First-principles data

| crystal | system | functional | remark | ²⁹Si Fermi contact term [MHz] | anisotropic HF interaction constant b for ²⁹Si (defined by A∥ = a + 2b) [MHz] |
|---|---|---|---|---|---|
| Si | W interstitial, charge +1, spin 1/2, about C3v symmetry, nucleus: Si with 4 Si at 2.36 to 2.47 Å and 1 W at 2.73 Å, 2.73 Å from the atom with the most spin, mean of 3 alike | HSE06 | sensitive to the k-mesh; the isotropic part lacks core polarization | -10.5 | -10.3 |